HSE06 predicts that the Re_Ga defect in β-gallium sesquioxide (charge +1, spin 3/2, on the Ga site with 6 O at a mean 2.00 Å, about Cs symmetry, nucleus: Re with 6 O at 2.00 to 2.06 Å, part of the defect and with the most spin) (remark: transition-metal guests' couplings missed their lab check; the orbital term is left out, and may be large) has an axial ¹⁸⁷Re hyperfine coupling b (A∥ = a + 2b) of 7.44 MHz.